| Formula | Case | Functional | Remark | Result |
|---|---|---|---|---|
| amorphous mixed oxide of indium, gallium and zinc in the atomic proportions 3:1:2 | O atom (bonded to 2 In and 1 Ga; 3.48 Å from the defect) at an O vacancy holding one H (charge -1; as H on metal; the missing O was bonded to 2 In and 1 Ga; nearest metals Ga at 1.8 Å, In at 2.2 Å, In at 2.4 Å, Ga at 3.4 Å and Zn at 3.5 Å) | LAK on r2SCAN geometries | such values missed their lab check; a learned potential made the glass; it may ionize in a larger cell; metals trap two of the electrons, and in HSE06 such forms are almost never as stable as charge +1; the sign means little, as η is near 1 | C_Q(¹⁷O) 4.72 MHz |
| Si(OH)₃-OGe(OH)₃ + H2O (aqueous Si–O cleavage, SiGe oxide cluster model) | +3 explicit H2O, pure H2O, associative, not the lowest path found | LC-ωPBE-D3(BJ)/SMD//B3LYP-D4 | this method missed its lab check | effective activation Gibbs energy at 25 °C (maximum rise above the lowest preceding minimum, reactants included) 78.7 kJ/mol |
| amorphous mixed oxide of indium, gallium and zinc in the atomic proportions 5:1:6 | Zn atom (bonded to 4 O at 1.93 to 2.00 Å), defect-free, melt-quenched sample 3 | HSE06 on r2SCAN geometries | such values missed their lab check; a learned potential made the glass | C_Q(⁶⁷Zn) 22.4 MHz |
| freestanding Hf₀.₅Zr₀.₅O₂ membrane with (210) faces and 5 cation layers, derived from the antipolar orthorhombic Pbca polymorph | Miller indices referred to a 10.0 × 5.2 × 5.1 Å cell, alternating Hf and Zr planes, clean surface | one-shot HSE06 on r2SCAN+rVV10 orbitals and geometries | not checked against measurements; the k-mesh can miss a band edge | electron affinity (EA) from the bulk conduction band minimum, higher-vacuum-level face 1.46 eV; EA (bulk band edge, lower-vacuum-level surface) 1.26 eV |
| amorphous Al₂O₃ with 7.2 OH per 100 Å² of surface | inhibitor layer of iodoethane (bound by EtI + H* → C2H5* + HI), simulation cell cross-section 1.11 nm² | ωB97M-V//r2SCAN+rVV10 | r2SCAN+rVV10 missed its lab check on layers' densities and losses; one patch of a glass that a learned potential made; the slab has a lower form | differential reaction energy per molecule between coverages of 0 and 0.9 nm⁻² 0.18 eV; differential reaction energy per molecule between coverages of 0.9 and 1.8 nm⁻² 0.30 eV; differential reaction energy per molecule between coverages of 1.8 and 2.7 nm⁻² 0.21 eV; differential reaction energy per molecule between coverages of 2.7 and 3.6 nm⁻² 0.27 eV |
| intermediate in the aqueous cleavage of the Si-N bond of Si(OH)3-NH2 (a cluster model of silicon nitride) by water (helped by HF) | 3 further explicit waters, etchant at 1 mol/L, associative path; at this point: adduct | ωB97M-V/SMD//B3LYP-D4 | - | Wiberg index of the scissile Si–N bond to the leaving group 0.44; intrinsic atomic orbital (IAO) charge on the Si center 1.87 e; IAO charge on the leaving N -0.77 e |
| low-density amorphous structure of InGaZnO₄ at 4.75 grams per cubic centimetre | Ga atom (bonded to 4 O; 3.74 Å from the defect) at interstitial H (charge -1; as a hydroxyl; nearest metals Zn at 2.6 Å, In at 2.8 Å, In at 2.8 Å, Zn at 2.9 Å and Zn at 3.1 Å) | HSE06 on r2SCAN geometries | such values missed their lab check; a learned potential made the glass; it may ionize in a larger cell; metals trap two of the electrons, and in HSE06 such forms are almost never as stable as charge +1 | gallium-71 quadrupolar coupling C_Q -18.7 MHz |
| reaction Al(N(CH3)2)(Me-amd)* → Al(Me-amd)* + N(CH3)2* on Al-terminated RuAl(100) | Me-amd: N,N'-dimethylacetamidinate | RPBE//rev-vdW-DF2 | - | transition-state energy relative to the adsorbed reactant 0.81 eV |
| BF₂* → BF* + F* on Mo(321) precovered with 23.4 B/nm² | cell cross-section 1.11 nm^2 | RPBE//rev-vdW-DF2 | not checked against measurements; the surface itself rearranges; the layer rearranges into a lower form than its reference; the layer has a lower arrangement that the search missed | ΔrE for separately adsorbed species 0.30 eV |
| splitting of adsorbed SiCl₂I₂ into adsorbed SiClI₂ and one chlorine adatom on the silicon-terminated (210) face of TiSi (axis lengths b < c < a) | - | harmonic transition-state theory on rev-vdW-DF2 | this method missed its lab check on barriers; an adsorbate has partly split; it probably has a faster way to split; no saddle was found on the path | decadic logarithm of the forward rate coefficient in s⁻¹ at 200 °C 11.6; decadic logarithm of the forward rate coefficient in s⁻¹ at 300 °C 12.0; decadic logarithm of the forward rate coefficient in s⁻¹ at 400 °C 12.3 |
| sinoite (Si₂N₂O) | C substitutional on N, charge 0, spin 1/2, about C1 symmetry, nucleus: O with 2 Si at 1.62 Å, 2.76 Å from the atom with the most spin | r2SCAN on HSE06 geometries | in a test radical the isotropic part was over 25% off the all-electron value | isotropic ¹⁷O hyperfine constant A_iso -20.5 MHz; ¹⁷O dipolar hyperfine coupling T (A∥ = a_iso + 2T) -3.61 MHz |
| the gas-phase reaction Zn(NMe2)2 + H2O → Zn(NMe2)(OH) + HNMe2 | - | transition-state theory on ωB97M-V//PBE0-D3(BJ) | not checked against measurements; the reactants first form a complex; the barrier from the reactants' complex may be much higher | log10(k′/s⁻¹), with k′ the pseudo-first-order rate constant at 100 Pa co-reactant and 200 °C 5.3; log10(k′/s⁻¹), with k′ the pseudo-first-order rate constant at 100 Pa co-reactant and 300 °C 4.9; log10(k′/s⁻¹), with k′ the pseudo-first-order rate constant at 100 Pa co-reactant and 400 °C 4.6 |